Computed values

- film of MoN on AlN(000-1): r2SCAN with HSE06 band edges (remark: this method failed its lab check) n-type SBH 1.23 eV, p-type SBH 4.38 eV
- film of YSn3 on 3C-SiC(001): r²SCAN interface energy per unit area 1.55 J/m^2
- MgAl2Se4(0001)/CdBr2(0001) [4H polytype] interface: r2SCAN+rVV10 with HSE06 band edges valence band offset Ev(MgAl2Se4) − Ev(CdBr2) 2.40 eV, conduction band offset Ec(MgAl2Se4) − Ec(CdBr2) 0.47 eV
- BP(110) on a SrAu2O4(112) substrate: r2SCAN+rVV10 ideal work of separation 3.20 J/m^2, closest atomic contact across the interface 1.39 angstrom, interface dipole potential step ΔV -1.15 eV